CaMg3O4 (space group Pmmm), neutral O vacancy (site 3 of 3), 32-atom cell by BEEF-vdW (remark: doubtful) → calculated largest gap near EF 2.224 eV
tetragonal Nb-V compound Nb7V (space group #139), neutral niobium vacancy defect (Va(Nb)) (next to 13 Nb and 1 V), 32-atom cell by HSE06 hybrid DFT → DOS within ~0.4 eV of EF 1.168 states/eV per atom
tetragonal silver copper aluminum selenide Ag2CuAlSe4 (space group #82), cobalt at the copper position (CoCu), 1 in 4 by HSE06 hybrid DFT → maximum atom-resolved spin moment 2.264 Bohr magnetons
tetragonal mercury zinc sulfide HgZn4S5 (space group #82), neutral mercury vacancy defect (VHg), 40-atom cell, from the pure elements by r2SCAN+D4 → formation enthalpy 3.20 eV
trigonal RbScGeBr6 (space group #149), titanium at the scandium position (TiSc), 1 in 6 by r2SCAN meta-GGA → lattice parameter a 7.069 Å, lattice parameter c 7.600 Å, mean dopant-site bond length (CN = 6) 2.598 Å, lattice volume change on a per-atom basis -0.280 %
tetragonal barium hafnium oxide Ba2HfO4 (space group #139), (0 0 1) face, 6.7 Å film by DFT (PBEsol) (remark: doubtful: the cell, or its vacuum, may be too small for this result) → E_vac − E_CBM 1.01 eV
trigonal Pd-Au compound Pd2Au7 (space group #162) by rMS-RPBEl → mean atomic volume 16.6 Å3/atom
tetragonal Ir-Ru compound Ir4Ru (space group #87) by DFT (PBEsol) → DOS within ~0.4 eV of EF 0.898 states/eV per atom
monoclinic barium strontium oxide BaSr5O6 (space group #12) by rigid-ion Morse (force field) → bulk modulus B 72 GPa
tetragonal Ti-Mn-Fe compound Ti5Mn4Fe (space group #123) by PET-OMat-S (machine-learned potential) → G_Hill 59.82 GPa, Hill-averaged Young's modulus 159.4 GPa, second-order elastic constant C11 278.6 GPa, second-order elastic constant C12 100.4 GPa, second-order elastic constant C13 98.45 GPa, second-order elastic constant C33 277.6 GPa
triclinic yttrium cobalt bromide Y6CoBr10 (space group #2) by DFT (PBEsol) → magnetic moment 0.05 μ_B/atom
rhombohedral cesium indium bismuth iodide Cs2InBiI6 (space group #148) by r2SCAN meta-GGA → lattice parameter a 9.081 Å, lattice parameter c 20.93 Å
tetragonal AgLiMnAsTe4 (space group #82) by TM (remark: doubtful: it includes the strain energy of another functional's geometry) → energy relative to the composition-weighted average of AgLi2AsTe4 and AgMn2AsTe4 in their I-42m forms -32.18 meV atom⁻¹
hexagonal yttrium rhodium silicide Y2Rh3Si (space group #194) by vdW-DF-C09 → DOS within ~0.4 eV of EF 0.517 states/eV per atom
orthorhombic calcium lanthanum germanide Ca3LaGe2 (space group #26), (1 1 0) face, 4.2 Å film by r2SCAN meta-GGA → ⟨dNN⟩ 2.948 Å, distance between the top and bottom atomic planes of the slab 3.235 Å, separation of the closest pair of atoms 2.877 Å
B3As2Sb (space group I-4m2), S substituting for As, 1 in 10 by r2SCAN meta-GGA → calculated largest gap near EF 0.872 eV, calculated HOMO-LUMO energy gap ΔEHL 0.000 eV
CoCu5Al4 (space group C2/m) by WC → DOS within ~0.4 eV of EF 0.504 states/eV per atom, spin polarization ratio near the Fermi energy -32.20 %, maximum atom-resolved spin moment 0.975 Bohr magnetons
monoclinic Ti-Rh-Bi compound Ti4RhBi2 (space group #15), neutral titanium vacancy defect (VTi), 28-atom cell, from the pure elements by DFT (PBEsol) → formation enthalpy 1.87 eV
MoCoNi2Si5 (space group Imm2) by r2SCAN meta-GGA → mean atomic volume 13.3 Å3/atom
monoclinic Al2Ga3P2As3 (space group #8) by mBEEF (remark: doubtful: it includes the strain energy of another functional's geometry) → energy relative to the composition-weighted average of Al5P2As3 and Ga5P2As3 in their Imm2 forms 0.517 meV atom⁻¹
cubic Ca6GeO8 (space group #225), neutral interstitial lithium (Li(i)), 30-atom cell, from the pure elements by AM05 (remark: doubtful: it includes the strain energy of another functional's geometry) → formation enthalpy -0.17 eV
WIr2Rh (space group Amm2), neutral W vacancy (site 1 of 2), 32-atom cell, from the pure elements by r2SCAN+SOC (remark: doubtful: it includes the strain energy of another functional's geometry) → formation enthalpy 2.68 eV
hexagonal Ca-Ag-Ga compound CaAg6Ga4 (space group #187), cadmium at the gallium position (CdGa) (9-fold site), 1 in 12 by HSE06 hybrid DFT → DOS within ~0.4 eV of EF 0.316 states/eV per atom
tetragonal magnesium manganese phosphide MgMnP (space group #129), tin at the magnesium position (SnMg), 1 in 8 by DFT (PBEsol) → substitution energy E_sub 1.36 eV